Computed values

HSE06 gives the magnesium-zinc pair (Mg_Al–Zn_Al) in wurtzite aluminum nitride (charge +1, spin 3/2, about C1 symmetry, nucleus: N with 3 Al at 1.91 Å and 1 Mg at 2.25 Å, with the most spin) (remark: the ground state is unsure) a principal ¹⁴N hyperfine value (smallest in size) of -4.68 MHz, a principal ¹⁴N hyperfine value (middle in size) of -5.03 MHz, a principal ¹⁴N hyperfine value (largest in size) of 25.9 MHz and a core-polarization part of the isotropic ¹⁴N hyperfine coupling of -10.3 MHz.